| compound | space group | functional | result |
|---|---|---|---|
| La2IrPt | P21/m | r2SCAN | electrons per atom (filled shells, La 5d) 2.1; band centre from the Fermi level (filled shells, La 5d) -2.72 eV; electrons per atom (filled shells, La 4f) 0.2; band centre from the Fermi level (filled shells, La 4f) -2.13 eV; electrons per atom (filled shells, Ir 5d) 8.1; band centre from the Fermi level (filled shells, Ir 5d) -2.22 eV |
| monoclinic Ba₂Au₆GaBi | C2/m, no. 12 | r2SCAN | electrons per atom (filled shells, Ga 4p) 2.7; band centre from the Fermi level (filled shells, Ga 4p) -3.35 eV; electrons per atom (filled shells, Bi 6s) 1.9; band centre from the Fermi level (filled shells, Bi 6s) -11.11 eV; electrons per atom (filled shells, Bi 6p) 3.9; band centre from the Fermi level (filled shells, Bi 6p) -2.97 eV |
| HfNb3Ga2C2 | P3m1 | r2SCAN | electrons per atom (filled shells, Ga 4p) 2.1; band centre from the Fermi level (filled shells, Ga 4p) -2.89 eV; electrons per atom (filled shells, C 2p) 3.2; band centre from the Fermi level (filled shells, C 2p) -4.52 eV |
| hexagonal Ca₂Ag₇Al₁₂ | P-6, no. 174 | r2SCAN | electrons per atom (filled shells, Ag 4d) 9.7; band centre from the Fermi level (filled shells, Ag 4d) -6.18 eV; electrons per atom (filled shells, Al 3p) 2.4; band centre from the Fermi level (filled shells, Al 3p) -3.61 eV |
| orthorhombic K₂Co₃S₄ | Fddd, no. 70 | r2SCAN | electrons per atom (filled shells, K 3p) 6.0; band centre from the valence band top (filled shells, K 3p) -14.13 eV; electrons per atom (filled shells, Co 3d) 7.7; band centre from the valence band top (filled shells, Co 3d) -1.39 eV; electrons per atom (filled shells, S 3p) 4.7; band centre from the valence band top (filled shells, S 3p) -3.66 eV |
| monoclinic Sr₂CaYTe₄ | P2/m, no. 10 | r²SCAN+rVV10 | electrons per atom (filled shells, Y 4d) 2.1; electrons per atom (filled shells, Te 5s) 1.8; band centre from the Fermi level (filled shells, Te 5s) -12.36 eV; electrons per atom (filled shells, Te 5p) 5.1; band centre from the Fermi level (filled shells, Te 5p) -3.96 eV |
| orthorhombic LaSb₃O₉ | Cmcm, no. 63 | r2SCAN | electrons per atom (filled shells, Sb 5p) 1.1; band centre from the valence band top (filled shells, Sb 5p) -4.77 eV; electrons per atom (filled shells, O 2p) 5.0; band centre from the valence band top (filled shells, O 2p) -2.43 eV |
| Hf2Ni9Sn | P4/mmm | r2SCAN | electrons per atom (filled shells, Hf 5d) 3.3; band centre from the Fermi level (filled shells, Hf 5d) -3.32 eV; electrons per atom (filled shells, Ni 3d) 8.9; band centre from the Fermi level (filled shells, Ni 3d) -2.06 eV; electrons per atom (filled shells, Sn 5s) 1.4; band centre from the Fermi level (filled shells, Sn 5s) -8.75 eV |